DFT results

crystal	symmetry	system	functional	remark	result
Cu2Al3	P-3m1	free-standing 2.99 nm thick (0001) film, 30 atomic layers, both faces Al-terminated and cut 0.95 Å above the next Cu layer, 300 K, current along [1-100]	RPBE on rescaled r²SCAN geometries	not checked against measurements; run without spin, though it may be magnetic	Sharvin conductance per unit width 24.0 G₀/nm; ballistic electrical conductance divided by cross-section area 0.609 ×10¹⁵ S/m²; ballistic conductance per unit area relative to bulk 0.985; σ/σ_bulk (same constant τ) 0.813
ordered Hf0.5Zr0.5O2	Pc	complex formed by a Ta atom occupying a Hf lattice site and a H interstitial (Ta_Hf–H_i), net spin 1 μB at charge +1 and 0 μB at charge 0, in a metastable form at charge +1	r²SCAN	one charge is never the lowest (negative U); from an extrapolated curve; such values missed their lab check	lattice relaxation energy in charge state 0, starting from the relaxed structure of charge state +1 2.84 eV